| Formula | System | Method | Remark | Result |
|---|---|---|---|---|
| amorphous Si3N4 with surface densities of 4.3 NH2 and 4.3 NH per nm² | bis(ethylcyclopentadienyl)ruthenium adsorbed on a full inhibitor layer of 2,2,6,6-tetramethyl-3,5-heptanedione (enol) (bound by Hthd + NH2* → C11H19O2* + NH3; 1.7 per nm²), less one molecule per cell,, in-plane cell area 1.16 nm², pressure of the gas 10 Pa | transition-state theory on r2SCAN+rVV10 | not checked against measurements; crowded by its periodic images; one patch of a glass that a learned potential made; the reference layer relaxed to a lower form; the slab has a lower form; with estimated vibrations | log10 of the equilibrium fractional coverage by the intact molecule, ignoring reactions (250 °C) -5.1 |
| methylated amorphous SiO2 (a model of SiOCH), with 2.8 Si-CH3 and 1.4 OH per nm² | bis(acetylacetonato)dicarbonylruthenium adsorbed on a full inhibitor layer of (dimethylamino)trimethylsilane (bound by SiMe3(NMe2) + H* → SiC3H9* + C2H7N; 0.7 per nm²), 1.45 nm² cell, gas at 10 Pa | transition-state theory on HSE06-D3(BJ)//r2SCAN+rVV10 | not checked against measurements; one patch of a glass that a learned potential made; the slab may have a lower form; with estimated vibrations | log10 of the equilibrium fractional coverage by the intact molecule, ignoring reactions (250 °C) -5.3 |
| amorphous TiO2 with 4.1 OH per nm² | tetrakis(dimethylamido)titanium adsorbed, 1.46 nm² cell, gas at 10 Pa | transition-state theory on optB88-vdW//r2SCAN+rVV10 | not checked against measurements; one patch of a glass that a learned potential made | log10 of the equilibrium fractional coverage by the intact molecule, ignoring reactions (250 °C) -4.2 |
| clean W(110) surface | WCl5 adsorbed on a full inhibitor layer of acetic acid (bound by AcOH → C2H3O2* + ½ H2; 7.4 per nm²), in-plane cell area 1.48 nm², pressure of the gas 10 Pa | transition-state theory on optB88-vdW//r2SCAN+rVV10 | not checked against measurements; the adsorbed precursor is ionized, so this holds only at about one per cell; with estimated vibrations | log10 of the equilibrium fractional coverage by the intact molecule, ignoring reactions (400 °C) -4.2 |
| clean TiN(100) surface | diethyl sulfide adsorbed, in-plane cell area 1.16 nm², pressure of the gas 10 Pa | transition-state theory on r2SCAN+rVV10 | not checked against measurements | log10 of the equilibrium fractional coverage by the intact molecule, ignoring reactions (250 °C) -3.0 |
| amorphous InGaZnO4 surface bearing 6.9 OH groups per nm² | tricarbonyl(trimethylenemethane)ruthenium adsorbed, in-plane cell area 1.16 nm², pressure of the gas 10 Pa | transition-state theory on r2SCAN+rVV10 | not checked against measurements; one patch of a glass that a learned potential made; the slab has a lower form | log10 of the equilibrium fractional coverage by the intact molecule, ignoring reactions (250 °C) -6.1 |
| bare Ru(0001) | (tert-butyl)(dimethylamino)dimethylsilane adsorbed, 1.01 nm² cell, gas at 10 Pa | transition-state theory on rev-vdW-DF2//r2SCAN+rVV10 | this method missed its lab check on desorption | log10 of the equilibrium fractional coverage by the intact molecule, ignoring reactions (250 °C) -6.5 |
| Si(100)-(2×1), with one NH2 and one H on each dimer, and every NH2 on the same side of the row | butanethiol adsorbed, 1.18 nm² cell, gas at 10 Pa | transition-state theory on optB88-vdW//r2SCAN+rVV10 | not checked against measurements | log10 of the equilibrium fractional coverage by the intact molecule, ignoring reactions (250 °C) -6.9 |
| clean Cu(111) surface | bis(cyclopentadienyl)cobalt adsorbed on a full inhibitor layer of butanethiol (bound by BuSH → C4H9S* + ½ H2; 6.1 per nm²), in-plane cell area 1.48 nm², pressure of the gas 10 Pa | transition-state theory on r2SCAN+rVV10 | not checked against measurements; with estimated vibrations | log10 of the equilibrium fractional coverage by the intact molecule, ignoring reactions (250 °C) -10.2 |
| amorphous Al2O3 with 7.2 OH per nm² | MoOF4 adsorbed, 1.11 nm² cell, gas at 10 Pa | transition-state theory on rev-vdW-DF2//r2SCAN+rVV10 | not checked against measurements; one patch of a glass that a learned potential made; the reference surface relaxed to a lower form; the slab has a lower form | log10 of the equilibrium fractional coverage by the intact molecule, ignoring reactions (250 °C) 0.0 |
| amorphous Si2N2O (1.7 NH2/nm², 3.4 OH/nm², 3.4 NH/nm²) | (dimethylamino)trimethylsilane adsorbed, in-plane cell area 1.18 nm², pressure of the gas 10 Pa | transition-state theory on rev-vdW-DF2//r2SCAN+rVV10 | not checked against measurements; one patch of a glass that a learned potential made; the slab has a lower form | log10 of the equilibrium fractional coverage by the intact molecule, ignoring reactions (250 °C) -7.8 |
| clean Mo(110) surface | HfCl4 adsorbed on a full inhibitor layer of acetylacetone (enol) (bound by Hacac → C5H7O2* + ½ H2; 3.3 per nm²), less one molecule per cell,, in-plane cell area 1.54 nm², pressure of the gas 10 Pa | transition-state theory on optB88-vdW//r2SCAN+rVV10 | not checked against measurements; with estimated vibrations | log10 of the equilibrium fractional coverage by the intact molecule, ignoring reactions (250 °C) -0.5 |
| amorphous HfO2 surface bearing 6.7 OH groups per nm² | RuO4 adsorbed, in-plane cell area 1.19 nm², pressure of the gas 10 Pa | transition-state theory on optB88-vdW//r2SCAN+rVV10 | not checked against measurements; a structure isn't fully relaxed; one patch of a glass that a learned potential made | log10 of the equilibrium fractional coverage by the intact molecule, ignoring reactions (250 °C) -4.4 |
| bare Co(0001) | MoO2Cl2 adsorbed on a full inhibitor layer of acetic acid (bound by AcOH → C2H3O2* + ½ H2; 6.8 per nm²), 1.47 nm² cell, gas at 10 Pa | transition-state theory on optB88-vdW//r2SCAN+rVV10 | not checked against measurements; the adsorbed precursor is ionized, so this holds only at about one per cell; with estimated vibrations | log10 of the equilibrium fractional coverage by the intact molecule, ignoring reactions (400 °C) -7.8 |
| amorphous MoO3 with an OH density of 4.1 nm⁻², as a model of native Mo oxide | MoO2Cl2 adsorbed on a full inhibitor layer of butylphosphonic acid (bound by BuPO3H2 + OH* → PC4H10O3* + H2O; 3.4 per nm²), in-plane cell area 1.46 nm², pressure of the gas 10 Pa | transition-state theory on optB88-vdW//r2SCAN+rVV10 | not checked against measurements; one patch of a glass that a learned potential made; with estimated vibrations | log10 of the equilibrium fractional coverage by the intact molecule, ignoring reactions (400 °C) -8.7 |
| wz-CoO(0001) with 5.7 bridging OH nm⁻², as a model of the native oxide on cobalt | acetic acid adsorbed, in-plane cell area 1.40 nm², pressure of the gas 10 Pa | transition-state theory on rev-vdW-DF2//r2SCAN+rVV10 | not checked against measurements; this method nearly closes the oxide's gap | log10 of the equilibrium fractional coverage by the intact molecule, ignoring reactions (250 °C) -7.1 |
| clean (001) surface of C54-TiSi2 | MoO2Cl2 adsorbed on a full inhibitor layer of pyridine (bound by pyridine → C5H4N* + H*; 3.8 per nm²), in-plane cell area 1.57 nm², pressure of the gas 10 Pa | transition-state theory on rev-vdW-DF2//r2SCAN+rVV10 | not checked against measurements; it binds more strongly between the inhibitors; the adsorbed precursor is ionized, so this holds only at about one per cell; the slab has a lower form; with estimated vibrations | log10 of the equilibrium fractional coverage by the intact molecule, ignoring reactions (400 °C) -5.3 |